Calculated properties

Crystal  Symmetry  System  Method  Remark  Result
Li2Mg2BiAs  P-4m2  -  RS-DDH  -  calculated largest eigenvalue gap in the neighborhood of the Fermi level 1.008 eV; calculated energy of the lowest unoccupied state relative to the highest occupied state 1.008 eV
ScCu2Si2  I4/mmm  neutral Cu-site vacancy, supercell of 25 atoms  GGA-PBEsol  -  density of electronic states g(E) within roughly 0.4 eV on either side of the Fermi level 0.273 states/eV per atom
CuIn(100) surface  I4/m  14.1 Å thick  HISS  -  density of electronic states g(E) within roughly 0.2 eV on either side of the Fermi level 0.326 states/eV per atom
Rb2CoS2  Ibam  -  GGA-PBEsol  not the ground state  density of electronic states g(E) within roughly 0.4 eV on either side of the Fermi level 0.597 states/eV per atom; degree of spin polarisation around EF -74.72 %; largest on-site spin moment 2.173 Bohr magnetons
Hf3Zr2Se6Te4  P3m1  neutral Se-on-Te antisite (site 1 of 4), supercell of 45 atoms  optB88-vdW  -  density of electronic states g(E) within roughly 0.4 eV on either side of the Fermi level 0.224 states/eV per atom
MgAg12Sn3  P4/mmm  neutral Ag-site vacancy (site 1 of 5), 32 atoms per supercell, pure elements as reference  r²SCAN  -  ΔEf 1.09 eV
La2MnNiO6  P21/c  (010) surface, 8.1 Å film  GGA-PBEsol  -  conduction band minimum below the vacuum level 4.79 eV
U2Ni2Sn  P4/mbm  -  MACE-MPA-0 (machine-learned potential)  -  atomic volume 18.8 Å3/atom
NiCuSn2  P-3m1  Al substituting for Sn, 1-in-18 replacement  r2SCAN+SOC  doubtful: it includes the strain energy of another functional's geometry  substitution energy E_sub -0.03 eV
RuInO4(001) surface  P2/c  5.2 Å thick  MACE-MPA-0 (machine-learned potential)  not the ground state  surface energy per unit area 0.84 J/m²
Co5Ag3(100) surface  Imm2  3.9 Å thick  GGA-PBEsol  -  density of electronic states g(E) within roughly 0.2 eV on either side of the Fermi level 1.141 states/eV per atom; degree of spin polarisation around EF -77.32 %; largest on-site spin moment 1.918 Bohr magnetons
ordered GaAs0.4Sb0.6(100) surface  I-4m2  6.3 Å thick  GAM  -  calculated band gap Eg 0.16 eV
NiAgZn4  C2/m  (100) surface, 4.3 Å film  GGA-PBEsol  -  workfunction 3.78 eV
Zr5FePt2  Pbam  -  N12  -  density of electronic states g(E) within roughly 0.4 eV on either side of the Fermi level 0.977 states/eV per atom
Pd5Zn  P-62m  -  r²SCAN  -  length of lattice vector a 4.756 Å; c lattice constant 4.503 Å
YFeAl4(001) surface  Pmma  6.7 Å thick  GGA-PBEsol  -  surface energy per unit area 1.52 J/m²